Computed values

- a Si dangling bond (backed by two Ge and one Si) with added Cl near the interface of HfO2/SiO2 on Si0.75Ge0.25(001) strained to Si, 0.6 Å into the Si0.75Ge0.25 from interface 4, the lower (001) face of Si0.75Ge0.25 against SiO2: DFT-r2SCAN (remark: one site in one model; the site was built around H, so may be tight; a lower structure may be missing; not checked against measurements) passivation reaction energy (negative if exothermic) exchanging atoms with Cl2 molecules (Fermi level at mid-gap of Si0.75Ge0.25) -1.93 eV, passivation reaction energy (negative if exothermic) from HCl, releasing 1/2 H2 (Fermi level at mid-gap of Si0.75Ge0.25) -0.96 eV